Ti$_{3}$Te (Pm-3n, no. 223) / SG4 / energy of formation -0.5 eV/atom
BeZn4S5 (I-4m2), (100) surface, 3.7 Å film / HSE06 / electron affinity 2.6 eV
In$_{2}$Al$_{4}$P$_{5}$As (P3m1, no. 156), neutral arsenic antisite on the phosphorus site (site 4 of 5), 48-site supercell / HSE06 / calculated widest gap near the Fermi level 2.087 eV / calculated gap between filled and empty levels 2.087 eV
Fe$_{5}$Pt$_{4}$Pd (P4/mmm, no. 123), (110) slab, d$_{slab}$ = 3.8 Å / HSE06 / calculated band gap 0.0 eV
Zr$_{2}$TiS$_{6}$ (C2/m, no. 12), sheet, 2-layer / rVV10 / cleavage energy 0.4 J/m2
Co6Ga5Al (Cmmm), (010) surface, 12.0 Å film / N12 (remark: doubtful: it includes the strain energy of another functional's geometry) / surface energy 1.8 J/m2
Mg$_{4}$Pd$_{3}$In (P4/mmm, no. 123), tin at the magnesium position, site fraction 1/16 / LDA / density of states within about 0.4 eV of the Fermi level 0.333 states/eV per atom
Ca$_{2}$NI (P6$_{3}$/mmc, no. 194), neutral iodine vacancy, 32-site supercell / r²SCAN+D3(BJ) / net spin moment of the cell 0.999 μB / largest spin moment on one atom 0.021 μB
VPt$_{3}$S$_{2}$Se$_{6}$, rhodium at the platinum position (site 3 of 3) in a sheet, dopant: Rh, 16.7% / HSE06 / electron affinity 5.0 eV
Pt$_{3}$Ni$_{4}$ (R-3m, no. 166), iridium at the platinum position (next to 3 Ni and 9 Pt), dopant: Ir, 16.7% / PBEsol / lattice constant a 2.646 Å / lattice constant c 43.87 Å / mean distance from the doped site to its 12 nearest neighbours 2.646 Å / change in volume per atom -0.581 %
rutile SnO$_{2}$ (P4$_{2}$/mnm, no. 136), arsenic at the tin position, site fraction 1/8 / r²SCAN / substitution energy 3.2 eV
HfZr2TiSi8 (Amm2), neutral Hf-on-Zr antisite, 36-atom cell, from the pure elements / PET-OMat-S (machine-learned potential) / defect formation energy 0.3 eV
wurtz-stannite Ag$_{2}$CdGeS$_{4}$, silicon at the germanium position, site fraction 1/4 / HSE06 / calculated widest gap near the Fermi level 1.901 eV / calculated gap between filled and empty levels 1.901 eV; vs experimental value: undoped Ag2CdGeS4 (orthorhombic): band gap = 2.32 eV
BiRu3O6 (R3) / HSE06 / density of states within about 0.4 eV of the Fermi level 0.434 states/eV per atom
CsTlSe$_{2}$ (I4/mcm, no. 140) / LDA / bulk modulus 25 GPa
CaPdCuZn (R3m, no. 160) / PBEsol / density of states within about 0.2 eV of the Fermi level 0.409 states/eV per atom / mean Fermi velocity 7.644 10⁵ m/s / shear modulus (Hill average) 27.60 GPa / Young's modulus (Hill average) 71.29 GPa / elastic constant C11 135.4 GPa / elastic constant C12 56.13 GPa
CaMn$_{2}$NAs (Cmcm, no. 63), neutral calcium vacancy, 30-site supercell / PBEsol+DMFT / largest lasting moment of a d shell in the paramagnet 4.341 μB / largest instantaneous moment of a d shell 4.423 μB
Ca3MgAg2 (P4/mmm), (101) surface, 10.4 Å film / PET-MAD-S 1.6 (machine-learned potential) / surface energy 0.8 J/m2
HfRhPdSn (F-43m, no. 216), (110) slab, d$_{slab}$ = 4.6 Å / HSE03 / work function 4.0 eV
IrCo (R-3m, no. 166), (10-11) slab, d$_{slab}$ = 9.1 Å / PBEsol (remark: doubtful: this method may have relaxed the cell to another structure than the given one) / surface energy 2.8 J/m2
MgNi$_{2}$Al (P4/mmm, no. 123), (110) slab, d$_{slab}$ = 4.1 Å / mBEEF / work function 4.3 eV
Zn7Al (P-6m2), In substituting for Zn (site 3 of 3), 1 in 21 / r²SCAN (remark: doubtful: the k-mesh, or the interpolation on it, may be too coarse) / lattice constant a 5.292 Å / lattice constant c 4.972 Å / mean distance from the doped site to its 12 nearest neighbours 2.917 Å / change in volume per atom 4.054 %
ScPt$_{2}$Zn$_{3}$ (P6/mmm, no. 191), tantalum at the scandium position, site fraction 1/6 / HSE06 / density of states within about 0.4 eV of the Fermi level 0.377 states/eV per atom
CsRbPdH$_{2}$ (Cmcm, no. 63) / HSE06 / volume 26 Å³/atom